Simulation summary

crystal  space group  case  functional  remark  equilibrium activation energy of diffusion by vacancies, from its most stable site [eV]
Zr  P6$_3$/mmc, hexagonal  cobalt impurity atoms dissolved  RPBE on r²SCAN geometries  the same calculation in r2SCAN missed its lab check on differences between solutes; this route is in doubt  2.73